1. VSi$_2$ (#180), migration of the N interstitial, in the fastest direction, within the (001) plane, under 1 bar of N2, as if the solution stayed dilute and no compound formed: r²SCAN + harmonic transition-state theory (remark: not checked against measurements) log10 permeability in atoms/(m·s) at 100 °C -17.1, log10 permeability in atoms/(m·s) at 400 °C -1.7, log10 permeability in atoms/(m·s) at 800 °C 5.5